Simulation summary

Within HSE06, P-site F (FP) in zincblende InP (F-43m) is found to have a distance from the F atom to its nearest neighbour, In (charge +2) of 2.27 Å, a displacement of the F atom from the lattice site (charge +2) of 0.63 Å, a distance from the F atom to its nearest neighbour, In (charge 0) of 2.23 Å and a displacement of the F atom from the lattice site (charge 0) of 1.08 Å.